Relaxed structures from a DFT study of SiH3SiH2 adsorbed on Si-terminated tetragonal WSi2(112) precovered with 9.6 Si per nm²

They can include metastable forms and reference structures, such as a clean host or a free molecule. Learned potentials proposed many of the starting structures, and made any amorphous part.

A slab (H5Si74W24), relaxed in rev-vdW-DF2 with the first 48 atoms held:
103
Lattice="12.8777 0 0 -3.2607 9.6582 0 0 0 27.5" pbc="T T F"
Si 3.079 3.092 6
Si 9.518 3.092 6
Si -0.154 6.311 6
Si 6.285 6.311 6
Si 3.051 9.531 6
Si 9.49 9.531 6
Si 5.51 2.3 6.67
Si 11.949 2.3 6.67
Si 2.276 5.519 6.67
Si 8.715 5.519 6.67
Si -0.957 8.739 6.67
Si 5.482 8.739 6.67
W 1.479 1.485 7.322
W 7.918 1.485 7.322
W 4.685 4.705 7.322
W 11.124 4.705 7.322
W 1.451 7.924 7.322
W 7.89 7.924 7.322
Si 3.887 0.671 7.973
Si 10.326 0.671 7.973
Si 0.654 3.89 7.973
Si 7.093 3.89 7.973
Si 3.86 7.109 7.973
Si 10.299 7.109 7.973
Si 3.085 3.098 8.643
Si 9.524 3.098 8.643
Si -0.148 6.317 8.643
Si 6.29 6.317 8.643
Si 3.057 9.537 8.643
Si 9.496 9.537 8.643
W 5.493 2.283 9.294
W 11.932 2.283 9.294
W 2.26 5.503 9.294
W 8.699 5.503 9.294
W -0.973 8.722 9.294
W 5.465 8.722 9.294
Si 1.462 1.468 9.946
Si 7.901 1.468 9.946
Si 4.668 4.688 9.946
Si 11.107 4.688 9.946
Si 1.435 7.907 9.946
Si 7.874 7.907 9.946
Si 3.893 0.676 10.616
Si 10.332 0.676 10.616
Si 0.66 3.896 10.616
Si 7.099 3.896 10.616
Si 3.866 7.115 10.616
Si 10.304 7.115 10.616
W 3.094 3.092 11.324
W 9.508 3.083 11.321
W -0.164 6.312 11.301
W 6.285 6.31 11.295
W 3.052 9.535 11.301
W 9.484 9.537 11.297
Si 5.48 2.304 11.914
Si 11.947 2.27 11.935
Si 2.268 5.5 11.895
Si 8.693 5.519 11.904
Si -0.985 8.733 11.907
Si 5.481 8.721 11.921
Si 1.464 1.475 12.637
Si 7.897 1.471 12.628
Si 4.661 4.712 12.649
Si 11.102 4.689 12.682
Si 1.434 7.91 12.65
Si 7.893 7.92 12.651
W 3.905 0.662 13.217
W 0.698 3.914 13.181
W 3.854 7.131 13.206
W 10.323 7.112 13.225
W 10.323 0.688 13.291
W 7.095 3.939 13.264
Si 9.367 3.031 13.926
Si -0.184 6.255 13.896
Si 6.3 6.348 13.876
Si 2.97 9.47 13.919
Si 9.524 9.486 13.889
Si 2.98 3.046 13.951
Si 5.687 2.168 14.455
Si 11.622 2.825 14.516
Si 2.144 5.785 14.523
Si 5.28 8.957 14.496
Si 8.866 5.467 14.592
Si -0.694 8.561 14.551
Si 3.271 1.2 15.666
Si 0.763 3.116 15.674
Si 6.289 4.634 15.706
Si 4.677 6.787 15.728
Si 9.768 7.595 15.727
Si 7.887 9.642 15.733
Si 0.535 0.765 16.081
Si 4.13 3.468 16.085
Si 7.099 7.414 16.117
H 2.38 8.681 16.607
Si 2.237 4.809 16.682
Si -1.081 8.948 16.914
Si 8.339 5.574 16.957
Si 2.562 8.364 18.066
H 4.011 8.489 18.411
Si 1.798 6.181 18.536
H 0.322 6.178 18.784
H 1.795 9.377 18.857
H 2.483 5.653 19.758

A slab (H5Si74W24), relaxed in rev-vdW-DF2 with the first 48 atoms held:
103
Lattice="12.8777 0 0 -3.2607 9.6582 0 0 0 27.5" pbc="T T F"
Si 3.079 3.092 6
Si 9.518 3.092 6
Si -0.154 6.311 6
Si 6.285 6.311 6
Si 3.051 9.531 6
Si 9.49 9.531 6
Si 5.51 2.3 6.67
Si 11.949 2.3 6.67
Si 2.276 5.519 6.67
Si 8.715 5.519 6.67
Si -0.957 8.739 6.67
Si 5.482 8.739 6.67
W 1.479 1.485 7.322
W 7.918 1.485 7.322
W 4.685 4.705 7.322
W 11.124 4.705 7.322
W 1.451 7.924 7.322
W 7.89 7.924 7.322
Si 3.887 0.671 7.973
Si 10.326 0.671 7.973
Si 0.654 3.89 7.973
Si 7.093 3.89 7.973
Si 3.86 7.109 7.973
Si 10.299 7.109 7.973
Si 3.085 3.098 8.643
Si 9.524 3.098 8.643
Si -0.148 6.317 8.643
Si 6.29 6.317 8.643
Si 3.057 9.537 8.643
Si 9.496 9.537 8.643
W 5.493 2.283 9.294
W 11.932 2.283 9.294
W 2.26 5.503 9.294
W 8.699 5.503 9.294
W -0.973 8.722 9.294
W 5.465 8.722 9.294
Si 1.462 1.468 9.946
Si 7.901 1.468 9.946
Si 4.668 4.688 9.946
Si 11.107 4.688 9.946
Si 1.435 7.907 9.946
Si 7.874 7.907 9.946
Si 3.893 0.676 10.616
Si 10.332 0.676 10.616
Si 0.66 3.896 10.616
Si 7.099 3.896 10.616
Si 3.866 7.115 10.616
Si 10.304 7.115 10.616
W 3.094 3.092 11.324
W 9.508 3.083 11.321
W -0.164 6.312 11.301
W 6.285 6.31 11.295
W 3.052 9.534 11.301
W 9.484 9.537 11.298
Si 5.48 2.304 11.915
Si 11.948 2.27 11.935
Si 2.268 5.5 11.895
Si 8.692 5.519 11.904
Si -0.985 8.732 11.907
Si 5.481 8.721 11.92
Si 1.464 1.475 12.637
Si 7.897 1.471 12.629
Si 4.661 4.712 12.649
Si 11.102 4.689 12.682
Si 1.434 7.91 12.65
Si 7.893 7.92 12.651
W 3.905 0.662 13.217
W 0.698 3.914 13.181
W 3.854 7.131 13.207
W 10.323 7.111 13.225
W 10.323 0.688 13.291
W 7.095 3.939 13.264
Si 9.367 3.03 13.926
Si -0.184 6.255 13.896
Si 6.3 6.348 13.876
Si 2.971 9.47 13.919
Si 9.524 9.485 13.89
Si 2.979 3.045 13.951
Si 5.689 2.166 14.455
Si 11.622 2.826 14.517
Si 2.143 5.786 14.523
Si 5.282 8.955 14.494
Si 8.868 5.464 14.591
Si -0.695 8.561 14.551
Si 3.274 1.199 15.666
Si 0.762 3.118 15.676
Si 6.29 4.635 15.706
Si 4.676 6.784 15.728
Si 9.766 7.592 15.729
Si 7.889 9.642 15.734
Si 0.536 0.766 16.08
Si 4.13 3.468 16.083
Si 7.098 7.415 16.118
H 2.389 8.683 16.609
Si 2.237 4.811 16.682
Si -1.082 8.948 16.914
Si 8.341 5.575 16.957
Si 2.573 8.364 18.068
H 4.023 8.491 18.411
Si 1.812 6.181 18.54
H 0.337 6.176 18.798
H 1.806 9.376 18.861
H 2.505 5.651 19.757

A slab (H5Si74W24), relaxed in rev-vdW-DF2 with the first 48 atoms held:
103
Lattice="12.8777 0 0 -3.2607 9.6582 0 0 0 27.5" pbc="T T F"
Si 3.079 3.092 6
Si 9.518 3.092 6
Si -0.154 6.311 6
Si 6.285 6.311 6
Si 3.051 9.531 6
Si 9.49 9.531 6
Si 5.51 2.3 6.67
Si 11.949 2.3 6.67
Si 2.276 5.519 6.67
Si 8.715 5.519 6.67
Si -0.957 8.739 6.67
Si 5.482 8.739 6.67
W 1.479 1.485 7.322
W 7.918 1.485 7.322
W 4.685 4.705 7.322
W 11.124 4.705 7.322
W 1.451 7.924 7.322
W 7.89 7.924 7.322
Si 3.887 0.671 7.973
Si 10.326 0.671 7.973
Si 0.654 3.89 7.973
Si 7.093 3.89 7.973
Si 3.86 7.109 7.973
Si 10.299 7.109 7.973
Si 3.085 3.098 8.643
Si 9.524 3.098 8.643
Si -0.148 6.317 8.643
Si 6.29 6.317 8.643
Si 3.057 9.537 8.643
Si 9.496 9.537 8.643
W 5.493 2.283 9.294
W 11.932 2.283 9.294
W 2.26 5.503 9.294
W 8.699 5.503 9.294
W -0.973 8.722 9.294
W 5.465 8.722 9.294
Si 1.462 1.468 9.946
Si 7.901 1.468 9.946
Si 4.668 4.688 9.946
Si 11.107 4.688 9.946
Si 1.435 7.907 9.946
Si 7.874 7.907 9.946
Si 3.893 0.676 10.616
Si 10.332 0.676 10.616
Si 0.66 3.896 10.616
Si 7.099 3.896 10.616
Si 3.866 7.115 10.616
Si 10.304 7.115 10.616
W 3.083 3.092 11.295
W 9.52 3.088 11.32
W -0.163 6.308 11.312
W 6.287 6.311 11.288
W 3.047 9.533 11.32
W 9.485 9.535 11.296
Si 5.495 2.299 11.903
Si 11.949 2.273 11.913
Si 2.269 5.493 11.907
Si 8.695 5.522 11.919
Si -0.994 8.736 11.91
Si 5.479 8.719 11.912
Si 4.682 4.708 12.624
Si 7.897 7.92 12.644
Si 1.463 1.474 12.652
Si 7.909 1.476 12.68
Si 11.11 4.688 12.682
Si 1.434 7.911 12.671
W 3.889 0.676 13.235
W 10.333 0.678 13.249
W 0.697 3.916 13.233
W 7.127 3.924 13.222
W 3.851 7.115 13.21
W 10.307 7.129 13.241
Si 9.479 3.029 13.946
Si 3.091 3.078 13.863
Si -0.216 6.243 13.925
Si 6.259 6.338 13.862
Si 9.502 9.54 13.945
Si 2.995 9.485 13.952
Si 5.678 2.226 14.452
Si 11.87 2.506 14.484
Si -0.658 8.541 14.521
Si 5.348 8.861 14.48
Si 8.989 5.353 14.587
Si 2.116 5.782 14.563
Si 6.422 4.614 15.63
Si 4.443 6.379 15.647
Si 3.135 1.321 15.672
Si 1.34 3.191 15.672
Si 9.531 7.639 15.695
Si 7.751 9.537 15.69
Si 4.203 3.551 16.099
Si 6.76 7.413 16.158
Si 0.119 1.113 16.329
Si -1.409 9.111 16.696
Si 2.58 5.185 16.882
H -0.84 5.283 16.856
Si 8.315 5.701 16.925
H 1.205 8.278 18.22
Si -0.8 5.728 18.292
Si -0.255 8.014 18.424
H 10.707 5.559 18.863
H 0.155 4.864 19.048
H -0.65 8.552 19.764

A slab (H5Si74W24), relaxed in rev-vdW-DF2 with the first 48 atoms held:
103
Lattice="12.8777 0 0 -3.2607 9.6582 0 0 0 27.5" pbc="T T F"
Si 3.079 3.092 6
Si 9.518 3.092 6
Si -0.154 6.311 6
Si 6.285 6.311 6
Si 3.051 9.531 6
Si 9.49 9.531 6
Si 5.51 2.3 6.67
Si 11.949 2.3 6.67
Si 2.276 5.519 6.67
Si 8.715 5.519 6.67
Si -0.957 8.739 6.67
Si 5.482 8.739 6.67
W 1.479 1.485 7.322
W 7.918 1.485 7.322
W 4.685 4.705 7.322
W 11.124 4.705 7.322
W 1.451 7.924 7.322
W 7.89 7.924 7.322
Si 3.887 0.671 7.973
Si 10.326 0.671 7.973
Si 0.654 3.89 7.973
Si 7.093 3.89 7.973
Si 3.86 7.109 7.973
Si 10.299 7.109 7.973
Si 3.085 3.098 8.643
Si 9.524 3.098 8.643
Si -0.148 6.317 8.643
Si 6.29 6.317 8.643
Si 3.057 9.537 8.643
Si 9.496 9.537 8.643
W 5.493 2.283 9.294
W 11.932 2.283 9.294
W 2.26 5.503 9.294
W 8.699 5.503 9.294
W -0.973 8.722 9.294
W 5.465 8.722 9.294
Si 1.462 1.468 9.946
Si 7.901 1.468 9.946
Si 4.668 4.688 9.946
Si 11.107 4.688 9.946
Si 1.435 7.907 9.946
Si 7.874 7.907 9.946
Si 3.893 0.676 10.616
Si 10.332 0.676 10.616
Si 0.66 3.896 10.616
Si 7.099 3.896 10.616
Si 3.866 7.115 10.616
Si 10.304 7.115 10.616
W 3.078 3.1 11.313
W 9.515 3.087 11.318
W -0.164 6.304 11.313
W 6.291 6.306 11.293
W 3.057 9.531 11.296
W 9.484 9.531 11.305
Si 5.483 2.303 11.943
Si 11.962 2.277 11.911
Si 2.264 5.505 11.902
Si 8.692 5.512 11.912
Si -0.978 8.732 11.915
Si 5.477 8.718 11.888
Si 7.911 1.461 12.614
Si 7.892 7.921 12.613
Si 1.479 1.484 12.685
Si 4.657 4.69 12.657
Si 11.102 4.691 12.69
Si 1.423 7.91 12.701
W 3.909 0.678 13.181
W 0.685 3.94 13.236
W 3.867 7.142 13.2
W 10.342 0.687 13.264
W 7.097 3.921 13.253
W 10.305 7.115 13.251
Si 9.367 3.006 13.925
Si 2.992 3.105 13.924
Si -0.189 6.297 13.918
Si 6.244 6.322 13.861
Si 2.994 9.443 13.899
Si 9.524 9.488 13.888
Si 11.631 2.663 14.396
Si 5.798 2.024 14.535
Si 5.432 8.815 14.451
Si 8.923 5.37 14.565
Si 2.182 5.716 14.576
Si -0.705 8.652 14.595
Si 6.257 4.575 15.635
Si 3.672 1.453 15.695
Si 4.461 6.541 15.664
Si 9.515 7.516 15.691
Si 0.493 3.169 15.803
Si 7.922 9.588 15.753
Si 0.581 0.805 16.058
Si 3.957 3.838 16.066
Si 6.835 7.415 16.104
H -1.352 5.507 16.74
Si 2.619 5.617 16.936
Si 8.209 5.625 16.927
Si -0.8 9.305 16.915
H 9.406 2.457 17.005
Si -0.853 4.259 17.418
Si 10.289 2.851 18.154
H -0.04 4.684 18.603
H 10.916 1.608 18.706
H 9.451 3.469 19.224

A slab (H5Si74W24), relaxed in rev-vdW-DF2 with the first 48 atoms held:
103
Lattice="12.8777 0 0 -3.2607 9.6582 0 0 0 27.5" pbc="T T F"
Si 3.079 3.092 6
Si 9.518 3.092 6
Si -0.154 6.311 6
Si 6.285 6.311 6
Si 3.051 9.531 6
Si 9.49 9.531 6
Si 5.51 2.3 6.67
Si 11.949 2.3 6.67
Si 2.276 5.519 6.67
Si 8.715 5.519 6.67
Si -0.957 8.739 6.67
Si 5.482 8.739 6.67
W 1.479 1.485 7.322
W 7.918 1.485 7.322
W 4.685 4.705 7.322
W 11.124 4.705 7.322
W 1.451 7.924 7.322
W 7.89 7.924 7.322
Si 3.887 0.671 7.973
Si 10.326 0.671 7.973
Si 0.654 3.89 7.973
Si 7.093 3.89 7.973
Si 3.86 7.109 7.973
Si 10.299 7.109 7.973
Si 3.085 3.098 8.643
Si 9.524 3.098 8.643
Si -0.148 6.317 8.643
Si 6.29 6.317 8.643
Si 3.057 9.537 8.643
Si 9.496 9.537 8.643
W 5.493 2.283 9.294
W 11.932 2.283 9.294
W 2.26 5.503 9.294
W 8.699 5.503 9.294
W -0.973 8.722 9.294
W 5.465 8.722 9.294
Si 1.462 1.468 9.946
Si 7.901 1.468 9.946
Si 4.668 4.688 9.946
Si 11.107 4.688 9.946
Si 1.435 7.907 9.946
Si 7.874 7.907 9.946
Si 3.893 0.676 10.616
Si 10.332 0.676 10.616
Si 0.66 3.896 10.616
Si 7.099 3.896 10.616
Si 3.866 7.115 10.616
Si 10.304 7.115 10.616
W 3.093 3.091 11.294
W 9.514 3.08 11.326
W -0.168 6.325 11.286
W 6.291 6.309 11.301
W 3.046 9.537 11.292
W 9.484 9.537 11.289
Si 11.933 2.288 11.928
Si 2.269 5.511 11.896
Si 8.706 5.513 11.929
Si -0.977 8.729 11.947
Si 5.482 8.709 11.944
Si 5.472 2.293 11.951
Si 1.466 1.514 12.572
Si 7.925 1.471 12.613
Si 4.663 4.703 12.628
Si 1.432 7.887 12.614
Si 11.089 4.68 12.701
Si 7.907 7.906 12.658
W 0.696 3.936 13.143
W 7.098 3.909 13.239
W 3.837 7.138 13.189
W 10.33 7.103 13.231
W 3.871 0.692 13.28
W 10.349 0.658 13.305
Si 9.529 9.577 13.829
Si 3.04 3.146 13.886
Si -0.206 6.189 13.871
Si 6.255 6.28 13.877
Si 2.941 9.412 13.872
Si 9.424 3.056 13.955
Si 5.939 2.026 14.541
Si 11.718 2.698 14.522
Si 5.275 9.011 14.546
Si 2.242 5.652 14.6
Si 8.811 5.541 14.661
Si -0.267 8.376 14.687
Si 1.799 0.982 15.161
Si 6.164 4.436 15.636
Si 10.063 8.075 15.621
Si 0.843 3.125 15.661
Si 7.878 9.316 15.658
Si 4.641 6.952 15.763
Si 7.092 7.114 16.03
Si 4.323 1.371 16.118
Si 3.879 3.797 16.075
H 8.215 1.991 16.476
Si 1.996 4.985 16.913
Si -0.905 8.956 16.909
Si 8.102 5.214 16.964
Si 10.804 0.703 17.745
H 7.682 0.056 17.849
Si 8.525 1.288 17.768
H 11.677 1.893 17.972
H 7.841 9.33 18.791
H 8.179 2.203 18.897

A slab (Si72W24), relaxed in rev-vdW-DF2 with the first 48 atoms held:
96
Lattice="12.8777 0 0 -3.2607 9.6582 0 0 0 27.5" pbc="T T F"
Si 3.079 3.092 6
Si 9.518 3.092 6
Si -0.154 6.311 6
Si 6.285 6.311 6
Si 3.051 9.531 6
Si 9.49 9.531 6
Si 5.51 2.3 6.67
Si 11.949 2.3 6.67
Si 2.276 5.519 6.67
Si 8.715 5.519 6.67
Si -0.957 8.739 6.67
Si 5.482 8.739 6.67
W 1.479 1.485 7.322
W 7.918 1.485 7.322
W 4.685 4.705 7.322
W 11.124 4.705 7.322
W 1.451 7.924 7.322
W 7.89 7.924 7.322
Si 3.887 0.671 7.973
Si 10.326 0.671 7.973
Si 0.654 3.89 7.973
Si 7.093 3.89 7.973
Si 3.86 7.109 7.973
Si 10.299 7.109 7.973
Si 3.085 3.098 8.643
Si 9.524 3.098 8.643
Si -0.148 6.317 8.643
Si 6.29 6.317 8.643
Si 3.057 9.537 8.643
Si 9.496 9.537 8.643
W 5.493 2.283 9.294
W 11.932 2.283 9.294
W 2.26 5.503 9.294
W 8.699 5.503 9.294
W -0.973 8.722 9.294
W 5.465 8.722 9.294
Si 1.462 1.468 9.946
Si 7.901 1.468 9.946
Si 4.668 4.688 9.946
Si 11.107 4.688 9.946
Si 1.435 7.907 9.946
Si 7.874 7.907 9.946
Si 3.893 0.676 10.616
Si 10.332 0.676 10.616
Si 0.66 3.896 10.616
Si 7.099 3.896 10.616
Si 3.866 7.115 10.616
Si 10.304 7.115 10.616
W 3.086 3.1 11.308
W 9.512 3.084 11.313
W -0.164 6.313 11.3
W 6.291 6.307 11.292
W 3.062 9.531 11.292
W 9.481 9.529 11.3
Si 5.482 2.305 11.945
Si 11.957 2.278 11.944
Si 2.267 5.504 11.901
Si 8.695 5.511 11.912
Si -0.977 8.735 11.915
Si 5.48 8.724 11.891
Si 7.914 1.464 12.622
Si 7.89 7.919 12.617
Si 1.479 1.48 12.676
Si 4.657 4.685 12.656
Si 11.106 4.683 12.698
Si 1.421 7.912 12.691
W 3.912 0.677 13.171
W 0.683 3.934 13.194
W 3.867 7.141 13.201
W 10.305 7.112 13.24
W 10.334 0.694 13.281
W 7.098 3.925 13.256
Si 9.396 3.018 13.91
Si 2.962 3.094 13.932
Si -0.186 6.305 13.905
Si 6.237 6.32 13.866
Si 2.988 9.434 13.894
Si 9.531 9.478 13.877
Si 5.826 2.01 14.527
Si 11.661 2.737 14.522
Si 5.458 8.785 14.458
Si 8.916 5.38 14.562
Si 2.17 5.698 14.553
Si -0.709 8.661 14.59
Si 6.248 4.603 15.642
Si 3.708 1.455 15.679
Si 4.41 6.529 15.677
Si 9.549 7.545 15.684
Si 7.97 9.635 15.756
Si 0.508 3.338 15.908
Si 0.629 0.917 15.966
Si 3.958 3.834 16.065
Si 6.881 7.431 16.098
Si 2.5 5.508 16.933
Si 8.226 5.614 16.925
Si -0.815 9.352 16.895
